[OFR2] MgPd2Ag (Fm-3m): density of states within about 0.2 eV of the Fermi level = 0.189 states/eV per atom, mean Fermi velocity = 9.772 10⁵ m/s
[HISS] NiCu5 (Cmmm), at 10 GPa: density of states within about 0.2 eV of the Fermi level = 0.210 states/eV per atom
[DFT (LDA)] PdAgZnTl (F4̄3m): density of states within about 0.2 eV of the Fermi level = 0.350 states/eV per atom, mean Fermi velocity = 9.463 10⁵ m/s
[SCAN] InGaAsSb (P4/mmm): density of states within about 0.2 eV of the Fermi level = 0.527 states/eV per atom, mean Fermi velocity = 8.642 10⁵ m/s
[DFT (r2SCAN)] SrScS2 (R-3m): density of states within about 0.2 eV of the Fermi level = 0.444 states/eV per atom, mean Fermi velocity = 4.986 10⁵ m/s, shear modulus (Hill average) = 50.64 GPa, Young's modulus (Hill average) = 124.2 GPa, elastic constant C11 = 134.2 GPa, elastic constant C12 = 35.77 GPa
[DFT-PBEsol] VNb5Sn2 (P-4m2) (remark: doubtful: the cells may differ in a second way, such as a distortion that only some of them made, so their differences needn't come from the stated change): density of states within about 0.2 eV of the Fermi level = 1.478 states/eV per atom
[r2SCAN-L] Cd2HgS3 (I4/mmm): density of states within about 0.2 eV of the Fermi level = 0.173 states/eV per atom
[DFT-PBEsol] WC (I4₁/amd), constrained to the WB lattice: density of states within about 0.2 eV of the Fermi level = 0.406 states/eV per atom
[DFT (r2SCAN)] Mn5GaAl4 (P4/mmm): density of states within about 0.2 eV of the Fermi level = 0.545 states/eV per atom, spin polarisation near the Fermi level = -38.43 %, largest spin moment on one atom = 3.393 μB
[DFT (r2SCAN)] Hf₂CS MAX phase, under biaxial strain of -1% in the (0001) plane: density of states within about 0.2 eV of the Fermi level = 0.166 states/eV per atom, energy relative to the unstrained cell = 3.438 meV/atom, mean in-plane stress, positive in tension = -3.752 GPa
[DFT (r2SCAN)] SrNiCu₄ (P6̄m2), constrained to the SrPdCu₄ lattice: density of states within about 0.2 eV of the Fermi level = 0.336 states/eV per atom
[LDA+SOC] Ti₅Mo₄ (P3̄m1): density of states within about 0.2 eV of the Fermi level = 1.204 states/eV per atom